DFT results

Within r²SCAN+U, KNpF$_6$ in P-31c is found to have a magnetization M of 0.25 μ_B/atom.
K$_3$AgNi$_2$F$_9$ in C2/m was studied in r²SCAN+U, where its magnetization M equals 0.00 μ_B/atom.
Within r2SCAN meta-GGA, Rb$_2$LaZn$_3$F$_{12}$ in R-3m is found to have a magnetization M of 0.06 μ_B/atom.
Experiment gives Au2MnAl (Fm-3m) a saturation moment per atom of 1.05 μB (L21, spontaneous magnetisation at 4.2 or 5 K). Within r2SCAN meta-GGA, Heusler Au$_2$MnAl is found to have a magnetization M of 1.03 μ_B/atom.
Within r²SCAN+U, LiCuNpO$_4$ in Imma is found to have a magnetization M of 0.14 μ_B/atom.
Within r2SCAN meta-GGA, ScTiGe in I4/mmm is found to have a magnetization M of 0.54 μ_B/atom.
Na$_2$Cu$_5$Si$_4$O$_{14}$ in P-1 was studied in r²SCAN+U, where its magnetization M equals 0.00 μ_B/atom.
Co$_5$Ni$_6$Rh in Cmmm was studied in r2SCAN meta-GGA, where its magnetization M equals 1.24 μ_B/atom.
LaPuCl$_6$ in P-6 was studied in r²SCAN+U, where its magnetization M equals 0.62 μ_B/atom.
BiGaCrO6 in P42nm was studied in r2SCAN meta-GGA, where its magnetization M equals 0.00 μ_B/atom.
Within r2SCAN meta-GGA, Ta$_2$MnCo$_9$ in P4/mmm is found to have a magnetization M of 1.10 μ_B/atom.
LaMnGa4 in Pmma was studied in r2SCAN meta-GGA, where its magnetization M equals 0.00 μ_B/atom.